amorphous Si3N4 with 4.3 NH2 and 4.3 NH per nm², reaction [C2H2N3]* + HfCl4 → Cl* + [C2H2N3]HfCl3 at a full inhibitor layer of 1,2,4-triazole (bound by triazole + NH2* → C2H2N3* + NH3; 3.4 per nm²), less one molecule per cell,, 1.16 nm² cell by optB88-vdW//r2SCAN+rVV10 (remark: not checked against measurements; from a constrained structure, not a true saddle; its edge-sharing tetrahedra may be unusually reactive; one patch of a glass that a learned potential made; the slab has a lower form) => transition-state energy (relative to the separated reactants) 0.23 eV, activation barrier (from the adsorbed state) 2.24 eV
non-crystalline Al2O3 with 7.2 surface OH groups per square nanometer, reaction MoOF4 → MoOF3* + F* at a full inhibitor layer of acetic acid (bound by AcOH + OH* → C2H3O2* + H2O; 5.4 per nm²), less one molecule per cell,, supercell area of 1.11 nm² by rev-vdW-DF2//r2SCAN+rVV10 (remark: not checked against measurements; one patch of a glass that a learned potential made; the reference layer relaxed to a lower form; the slab has a lower form) => transition-state energy (relative to the separated reactants) 0.68 eV, activation barrier (from the adsorbed state) 1.54 eV, shift of the transition-state energy by the inhibitor (inhibited less uninhibited surface, each at its best site) 1.12 eV, reaction energy (from the separated reactants to the adsorbed products) 0.25 eV
a-SiO2 surface at a coverage of 4.1 Si-CH3 nm⁻², etch step (*O)2Si(CH3)2 + HF(g) + H2O(g) → (*O)SiF(CH3)2 + *OH + H2O(g) (HF breaking the Si-O back bond, with H2O as the proton's relay), at the Si atom initially bonded to two O (1.64, 1.65 Å) and two C (1.84, 1.85 Å), 1.65 Å bond cleaved, 1.45 nm² surface cell by HSE06-D3(BJ)//r2SCAN+rVV10 with a ωB97M-V cluster correction (remark: r2SCAN+rVV10 missed its lab check on barriers; may include the release of crowding strain; one patch of a glass that a learned potential made; one site of one small amorphous model) => transition-state energy (relative to the separated reactants) 0.37 eV, reverse barrier (from the adsorbed products) 1.19 eV
bare Ru(0001), reaction Hf(OtBu)4 → C16H35HfO4* + H* (by C-H scission; Hf(OtBu)4 = tetrakis(tert-butoxo)hafnium) at a full inhibitor layer of acetylacetone (enol) (bound by Hacac → C5H7O2* + ½ H2; 2.5 per nm²), less one molecule per cell,, 1.57 nm² cell by optB88-vdW//r2SCAN+rVV10 (remark: not checked against measurements) => transition-state energy (relative to the separated reactants) -0.29 eV, activation barrier (from the adsorbed state) 1.24 eV, shift of the transition-state energy by the inhibitor (inhibited less uninhibited surface, each at its best site) 1.43 eV, reaction energy (from the separated reactants to the adsorbed products) -0.97 eV
TiN(100) (clean surface), reaction Ru(tmm)(CO)3 → Ru(tmm)(CO)2* + CO* (Ru(tmm)(CO)3 = tricarbonyl(trimethylenemethane)ruthenium) at a full inhibitor layer of 1,2,4-triazole (bound by triazole → C2H2N3* + ½ H2; 5.6 per nm²), less one molecule per cell,, supercell area of 1.78 nm² by rev-vdW-DF2//r2SCAN+rVV10 (remark: not checked against measurements; a higher saddle may lie on the way; an unconfirmed saddle; its electronic state is in doubt) => transition-state energy (relative to the separated reactants) 1.16 eV, activation barrier (from the adsorbed state) 1.87 eV, shift of the transition-state energy by the inhibitor (inhibited less uninhibited surface, each at its best site) 1.46 eV
pristine Mo(110), reaction [C6H5N]H* + SiH3(NiPr2) → [C6H5N]SiH3* + HNiPr2 (SiH3(NiPr2) = (diisopropylamino)silane) at a full inhibitor layer of aniline (bound by aniline → C6H6N* + ½ H2; 2.6 per nm²), supercell area of 1.54 nm² by optB88-vdW//r2SCAN+rVV10 (remark: not checked against measurements; an unconfirmed saddle) => transition-state energy (relative to the separated reactants) 0.99 eV, activation barrier (from the adsorbed state) 1.72 eV
pristine W(110), reaction Hf(NMe2)4 → C8H23HfN4* + H* (by C-H scission; Hf(NMe2)4 = tetrakis(dimethylamido)hafnium) at a full inhibitor layer of methoxytrimethylsilane (bound by SiMe3(OMe) → SiC4H11O* + ½ H2; 2.7 per nm²), supercell area of 1.48 nm² by r2SCAN+rVV10 (remark: not checked against measurements; an unconfirmed saddle) => transition-state energy (relative to the separated reactants) 0.52 eV, activation barrier (from the adsorbed state) 1.19 eV, shift of the transition-state energy by the inhibitor (inhibited less uninhibited surface, each at its best site) 4.14 eV
non-crystalline HfO2 with 6.7 surface OH groups per square nanometer, reaction [C5H7O2]* + HfCp2Me2 → Me* + [C5H7O2]Hf(C5H5)2Me* (HfCp2Me2 = bis(cyclopentadienyl)dimethylhafnium) at a full inhibitor layer of acetylacetone (enol) (bound by Hacac + OH* → C5H7O2* + H2O; 3.3 per nm²), supercell area of 1.19 nm² by HSE06-D3(BJ)//r2SCAN+rVV10 (remark: not checked against measurements; a higher saddle may lie on the way; an unconfirmed saddle; one patch of a glass that a learned potential made) => transition-state energy (relative to the separated reactants) 1.15 eV, activation barrier (from the adsorbed state) 1.84 eV
hydroxylated monoclinic ZrO2(-111), with 4.5 bridging OH per nm², reaction [C4H9S]* + HfCl4 → Cl* + [C4H9S]HfCl3 at a full inhibitor layer of butanethiol (bound by BuSH + OH* → C4H9S* + H2O; 3.0 per nm²), less one molecule per cell,, 1.33 nm² cell by optB88-vdW//r2SCAN+rVV10 (remark: not checked against measurements; from a constrained structure, not a true saddle; the products lie above the transition state; the top may be a constrained point on the way into the layer) => transition-state energy (relative to the separated reactants) -1.04 eV
pristine Cu(111), reaction CoCp2 → Co(C5H5)* + C5H5* (CoCp2 = bis(cyclopentadienyl)cobalt) at a full inhibitor layer of butanethiol (bound by BuSH → C4H9S* + ½ H2; 6.1 per nm²), less one molecule per cell,, supercell area of 1.48 nm² by r2SCAN+rVV10 (remark: not checked against measurements; a surface atom is drawn up, over an unknown barrier; from a constrained structure, not a true saddle) => transition-state energy (relative to the separated reactants) 3.24 eV, activation barrier (from the adsorbed state) 3.86 eV, shift of the transition-state energy by the inhibitor (inhibited less uninhibited surface, each at its best site) 3.09 eV
amorphous carbon-doped silicon oxide (SiCOH) with a methyl/Si molar ratio of two thirds (represented by Si27C18O45H54), reaction Si-CH3 + HBr → Si-Br + CH4 of one molecule with one Si-CH3 bond, lowest identified by screening such bonds by r2SCAN on r2SCAN+rVV10 geometries (remark: barely checked against measurements; the glass is a bond-switching model; probably about 0.2 eV too low, to judge by coupled cluster on molecules) => transition-state energy (relative to the free gas and the empty glass) 1.47 eV